Calculated properties

compound	case	theory	remark	log10 of the uptake rate on hydroxylated SiGe over that on HfO2 at 150 °C	log10 of the uptake rate on hydroxylated SiGe over that on HfO2 at 250 °C	log10 of the uptake rate on hydroxylated SiGe over that on HfO2 at 350 °C
Si0.5Ge0.5(100), with OH on each dimer's Si and H on its Ge, on alternate sides of the row versus amorphous HfO2 with 6.7 OH per nm²	initial uptake of tetrakis(dimethylamido)hafnium with no inhibitor, precursor at 10 Pa	transition-state theory on r2SCAN+rVV10 (no better than guessing on published processes)	this method missed its lab check on sticking probabilities; first steps on ideal surfaces, not a film's selectivity; one patch of a glass that a learned potential made; this approach missed its lab check on selectivity; uptake on hydroxylated SiGe may be too high	0.0	0.0	0.0